DFT results

formula  theory  adsorption energy of the last O atoms [eV]  mean O adsorption energy [eV]
O/Nb(110) system after a total O2 exposure of 1000 L at T = 400 K  PET-MAD (a learned potential)  -4.93  -5.45
O/Ti(0001) system after a total O2 exposure of 870 L at T = 250 K  r2SCAN (VASP)  -4.74  -5.74